Calculated properties

| Formula | Case | Method | Vibrational wavenumber of B in the frozen host (lowest of its three modes) [cm-1] | ν_mid(B) (middle of 3 modes, fixed host) [cm-1] | Wavenumber ν̃ of the highest of three localised boron vibrations in a static lattice [cm-1] |
|---|---|---|---|---|---|
| atomic B on the N-terminated ε-TaN(10-11) surface | 1.2 B atoms/nm², most stable site | rev-vdW-DF2 | 477 | 618 | 856 |
| interstitial B in the Mo(111) subsurface | 1.9 B atoms/nm², most stable site 2.15 to 4.3 Å deep | rev-vdW-DF2 | 559 | 563 | 909 |
| adsorbed B atom on ZrSi2(021) with Si termination | axes c < a < b, 1.6 B atoms/nm², most stable site | rev-vdW-DF2 | 373 | 380 | 810 |